Simulation summary

Within r²SCAN, Mo6Zn3GeN2 [R32, No. 155] is found to have a total magnetic moment per atom of 0.00 μ_B/atom.
Within r²SCAN, the (112) surface of PtZn3 [I4/mmm] is found to have a vacuum work function of 4.74 eV.
Within HSE06 with spin-orbit coupling where it matters, Zn4Be6Ge3Si7N20 [Pm, No. 6] (carriers: electrons) is found to have an electron band mass of 0.46 mₑ.
Within r2SCANh, Zr3GeO7 [C2/c, No. 15] is found to have a theoretical electronic band gap of 3.44 eV.